Computed values

rev-vdW-DF2 predicts that the reaction Ti(CH3)2Cp2* → Ti(CH3)2(Cp)* + (Cp)* on Si-terminated C54-TiSi2(111) precovered with 8.8 Si per nm² (1.82 nm² cell) (remark: the search may have missed a lower arrangement of the layer) has a r(Ti···C) of the scissile bond in the transition structure of 2.49 angstrom, a magnitude of the imaginary vibrational wavenumber at the saddle point, slab kept rigid of 49 cm⁻¹, a net Bader charge on the adsorbate in the activated complex of -0.02 e and a change in forward activation energy on including zero-point energy of -0.09 eV.